Computed values

Task: estimate the RPBE ΔSCF on r2SCAN+rVV10 geometries result for a surface Ti atom (bonded to 5 N, and to Cl of the adsorbate; level with the adsorbate-free surface's top heavy atom; one of 4 alike) beside intact adsorbed ZrCl4 on bare (100) face of TiN (coverage 0.86 per nm²) (remark: its lab check passed, but had no case like this; its calibration, in a metal, may not carry over).
Answer: BE(Ti 2p3/2) relative to the Fermi edge with single-line experimental calibration 454.82 eV

Task: estimate the PBEsol ΔSCF on r2SCAN+rVV10 geometries result for a surface Ti atom (bonded to 7 Si, and to Cl of the adsorbate; level with the adsorbate-free surface's top heavy atom) beside adsorbed atomic Cl on bare C54-TiSi2(001) (coverage 0.64 per nm²) (remark: its lab check passed, but had no case like this; the thin slab distorts; the surface is metastable, as it has a lower form; includes a rearrangement of the slab; its calibration, in a metal, may not carry over; a bond of the surface opens).
Answer: BE(Ti 2p3/2) relative to the Fermi edge with single-line experimental calibration 453.92 eV